DFT results

1. diamond-cubic Ge [Fd$\bar{3}$m, #227], $\mathrm{Ti_{i}}$ defect, at the measured lattice, charge +2, spin 1, about C3v symmetry, nucleus: Ge with 4 Ge at 2.44 to 2.45 Å, 5.02 Å from the atom with the most spin, mean of 3 alike: HSE06 (remark: the isotropic part lacks core polarization) isotropic component of the germanium-73 hyperfine tensor -7.21 MHz, ⁷³Ge dipolar hyperfine constant T (A∥ = a$_{iso}$ + 2T) -0.16 MHz